When one NH3 molecule in organosilicate glass (SiCOH) with CH2 as a quarter of its bridges (modelled as Si32C16O48H32) (at one cell's bottleneck, in a ring of 10 Si, 3 C and 7 O atoms, centred 2.07 Å from the nearest atom of the undisturbed glass, closest contact H to O 1.94 Å) is calculated with r²SCAN on r²SCAN+rVV10 geometries (remark: not checked against measurements; the glass is a bond-switching model), the percolation barrier for permeation through the glass, measured from the free gas is 0.51 eV and the diffusion barrier (highest point on the lowest-barrier path through the glass, relative to the lowest-energy site) is 0.80 eV. We ran PBE0-D3(BJ) on r²SCAN+rVV10 geometries on one H2O molecule in amorphous MgSiO3 (at one cell's bottleneck, centred 1.51 Å from the nearest atom of the undisturbed glass, closest contact H to O 1.69 Å) (remark: not checked against measurements; a learned potential made the glass; for the intact gas, which may also react with the glass; the gas reacts beyond the saddle; one of the path's saddles is unconfirmed, so the barrier may be too low; a lower path may be missing; the top is approximate, as no saddle converged) and found that its percolation barrier for permeation through the glass, measured from the free gas is 1.56 eV and its diffusion barrier (highest point on the lowest-barrier path through the glass, relative to the lowest-energy site) is 3.05 eV. When one N2 molecule in HfAl2O5 with an amorphous structure (at one cell's bottleneck, in a ring of 4 Al, 2 Hf and 6 O atoms, centred 1.58 Å from the nearest atom of the undisturbed glass, closest contact N to O 2.06 Å) is calculated with rev-vdW-DF2 on r²SCAN+rVV10 geometries (remark: not checked against measurements; a learned potential made the glass; bonds of the glass change; for the intact gas, which may also react with the glass; the gas is partly an ion, which semilocal DFT favours; one of the path's saddles is unconfirmed, so the barrier may be too low; a lower path may be missing), the percolation barrier for permeation through the glass, measured from the free gas is 5.59 eV and the diffusion barrier (highest point on the lowest-barrier path through the glass, relative to the lowest-energy site) is 3.64 eV. When one NH3 molecule in glassy SiO_x at x = 1.5 (Si44O66 structural model) (at one cell's bottleneck, in a ring of 8 Si and 7 O atoms, centred 1.72 Å from the nearest atom of the undisturbed glass, closest contact H to O 1.90 Å) is calculated with r²SCAN+rVV10 (remark: not checked against measurements; the glass is a bond-switching model; for the intact gas, which may also react with the glass), the percolation barrier for permeation through the glass, measured from the free gas is 0.66 eV, the diffusion barrier (highest point on the lowest-barrier path through the glass, relative to the lowest-energy site) is 1.35 eV and the change in the permeation barrier due to zero-point motion is 0.15 eV. We ran PBE0-D3(BJ) on r²SCAN+rVV10 geometries on one N2 molecule in Nb2O5 with an amorphous structure (at one cell's bottleneck, in a ring of 7 Nb and 7 O atoms, centred 1.93 Å from the nearest atom of the undisturbed glass, closest contact N to O 2.31 Å) (remark: not checked against measurements; a learned potential made the glass; bonds of the glass change) and found that its percolation barrier for permeation through the glass, measured from the free gas is 2.02 eV and its diffusion barrier (highest point on the lowest-barrier path through the glass, relative to the lowest-energy site) is 2.22 eV.